Calculated properties

r2SCAN gives an O atom (bonded to 1 In, 1 Ga and 2 Zn; 2.68 Å from the defect) at interstitial H (charge +1; as a hydroxyl; nearest metals Zn at 2.3 Å, In at 2.5 Å, Zn at 2.6 Å, Ga at 2.6 Å and Zn at 2.8 Å) in a-InGaZnO₄ (remark: not checked against measurements; a learned potential made the glass; without the cell's charged background, about 0.2 eV higher per unit of positive charge; with the core hole its sign may differ) an initial-state contribution to the O 1s binding energy shift from the average over O atoms in the defect-free film of 0.38 eV and a defect-induced initial-state shift in the O 1s binding energy of the same atom of 0.01 eV.